crystal  case  method  remark  surface reaction energy ΔE, each adsorbate in its own cell [eV]
elementary step c-(CH(O)CHCHCHCHCH)* → C6H6* + O* over Ru(0001)  -  r2SCAN+rVV10//rev-vdW-DF2  not checked against measurements  -1.50
ALD surface step Si2H6* + F* → SiH3SiH2* + HF* on Mo(110) with 10.7 nm⁻² of preadsorbed F  slab area 1.12 × 10⁻¹⁴ cm² per cell  RPBE//rev-vdW-DF2  not checked against measurements; the layer rearranges into a higher form than its reference, and a lower one may exist; an adsorbed state may be short-lived; it may split as it lands; the layer has a lower arrangement that the search missed  -1.02